First-principles data

Q: What does DFT-PBEsol give for LaAlGeH [#129]?
A: The density ρ is 5.74 g/cm³ and the electronic DOS g(E_F) is 0.35 per eV per atom.

Q: What does DFT-r2SCAN give for NaSr4Nb3O12 [#148]?
A: The clamped-ion permittivity ε_∞ computed with the r2SCAN functional is 4.23.

Task: estimate the DFT-HSE06 result for Ga2BAs2O8(AsO4) [#82].
Answer: theoretical E_gap 5.8 eV

Q: What does DFT-r2SCAN give for rocksalt ZrN?
A: The lowest optical phonon frequency at Γ is 488 cm-1 and the maximum phonon frequency ω_max at the Gamma point (no NAC) is 488 cm-1.

Task: estimate the DFT-HSE06 result for SrMgHF3 [Cmc21].
Answer: theoretical minimum direct energy gap 7.08 eV, density ρ 3.55 g/cm³ and energy relative to the most stable decomposition products 34 meV/atom

Q: What does r2SCAN+rVV10 give for CaCu4As2 [#166]?
A: The density ρ is 6.74 g/cm³, the energy relative to the most stable decomposition products is 17 meV/atom, the cohesive energy per atom is 3.96 eV per atom and the electronic DOS g(E_F) is 0.19 per eV per atom.

Task: estimate the r2SCAN, averaged at 300 K result for SnSe [P21/m].
Answer: direction-averaged hole mass 0.16 m0
When SnSe (orthorhombic, Pnma) is measured, the hole mass is 0.15 m_e (density-of-states).

Q: What does the Bethe-Salpeter equation (on r2SCAN's bands) give for ScSeCl [Pmmn]?
A: The S_1 exciton binding energy (BSE) is 0.288 eV.

Task: estimate the the Wannier-Mott model (on r2SCAN's masses and permittivity) result for Ba2(BH4)As [R3m].
Answer: Wannier-Mott exciton binding energy 0.173 eV and Wannier-Mott exciton radius 7.8 angstrom

Q: What does DFT-HSE06 give for TlAcSe2 [#141]?
A: The theoretical minimum direct energy gap is 2.23 eV.

Task: estimate the DFT-HSE06 result for NaI2O4F3 [#12].
Answer: theoretical minimum direct energy gap 5.10 eV and density ρ 4.02 g/cm³

Q: What does DFT-r2SCAN give for BaAcGaSi3 [P3m1]?
A: The ΔH_f is -0.6 eV per atom.